Simulation summary

| crystal | case | theory | remark | Δd_7,8/d_bulk (cation layers counted from the positive-polarization face) [%] |
|---|---|---|---|---|
| unsupported 8-cation-layer (111) slab cleaved from ferroelectric o-ZrO2 (Pca21) | P along [001], double-sided H2O adsorption (4 per face) with 1 H⁺ removed at P+ and re-adsorbed at P−, all per 46 Å² cell | r2SCAN+rVV10 | not checked against measurements | -0.3 |